When SrCa2Zn4 (space group Immm) is calculated with the RPA on formation and cohesion (on r²SCAN's orbitals), the formation energy by the RPA is -0.20 eV per atom and the cohesive energy by the RPA is 1.49 eV per atom.
When orthorhombic Ho2Ir5B4 (space group Fmmm) is calculated with the RPA on formation and cohesion (on r²SCAN's orbitals), the formation energy by the RPA is -0.75 eV per atom.
In the lab, Ta2Si (I4/mcm) shows a formation enthalpy of -126 kJ/mol, or -0.435 eV/atom (298 K). When tetragonal Ta2Si (ditantalum silicide) (space group I4/mcm) is calculated with the RPA on formation and cohesion (on r²SCAN's orbitals), the formation energy by the RPA is -0.55 eV per atom and the cohesive energy by the RPA is 7.42 eV per atom.